Simulation summary

compound; system; functional; remark; log10 of the upper limit to the high-pressure-limit rate constant (s⁻¹) at 200 °C; log10 of the upper limit to the high-pressure-limit rate constant (s⁻¹) at 300 °C; log10 of the upper limit to the high-pressure-limit rate constant (s⁻¹) at 400 °C
the gas-phase reaction SnCl3(dmae) → SnCl3 + dmae; dmae: 2-dimethylaminoethoxo; a collision-limit estimate on PBE0-D3(BJ); not checked against measurements; -15.6; -9.3; -4.8